Crystal	Case	Method	Remark	Closest Al-N separation at the solute atom [Å]	Closest Al-Cu separation at the solute atom [Å]	Shortest Al-Al distance from the solute [Å]	Bader charge on the Al solute atom [e]	Volume of the Voronoi polyhedron around the Al solute [Å^3]
Al at the Cu(111)/N-terminated wurtzite AlN(000-1) coincidence interface	most stable site, solute coverage 1 atom per 0.72 nm², 13:9 coincidence cell, 13.9° rotation, AlN strained -2.2% and -2.2%	r2SCAN meta-GGA	an idealized interface, with no sites tried inside the AlN	2.06	2.54	2.68	2.02	12.2